DFT results

zinc-blende Si0.5Ge0.5, Hg substituting for Si, ordered alloy, q = -2 / r²SCAN (remark: such values missed their lab check; one k-point can split like atoms by about 0.3 eV) / initial-state Ge 2p binding-energy shift from the perfect crystal (mean over 4 atoms 2.5 Å from the defect's centre): -1.15 eV
rutile GeO2, N substituting for O complexed with the O vacancy, q = -1 / r²SCAN (remark: such values missed their lab check) / initial-state Ge 2p binding-energy shift from the perfect crystal (one atom 1.5 Å from the defect's centre): -0.50 eV / initial-state O 1s binding-energy shift from the perfect crystal (one atom 2.2 Å from the defect's centre): -0.46 eV / initial-state Ge 2p binding-energy shift from the perfect crystal (one atom 2.2 Å from the defect's centre): -0.47 eV / initial-state Ge 2p binding-energy shift from the perfect crystal (one atom 2.4 Å from the defect's centre): -0.69 eV / initial-state O 1s binding-energy shift from the perfect crystal (one atom 2.4 Å from the defect's centre): -0.19 eV / initial-state O 1s binding-energy shift from the perfect crystal (one atom 2.5 Å from the defect's centre): -0.47 eV
diamond-cubic Ge (space group Fd-3m), B on Ge's site next to interstitial O, at the measured lattice, charge -1 / r²SCAN (remark: such values missed their lab check; one k-point can split like atoms by about 0.3 eV) / initial-state Ge 2p binding-energy shift from the perfect crystal (mean over 2 atoms 4.2 Å from the defect's centre): -0.13 eV / initial-state Ge 2p binding-energy shift from the perfect crystal (one atom 4.4 Å from the defect's centre, the lower in value of 2 sorts there): -0.41 eV / initial-state Ge 2p binding-energy shift from the perfect crystal (mean over 2 atoms 4.4 Å from the defect's centre, the higher in value of 2 sorts there): -0.29 eV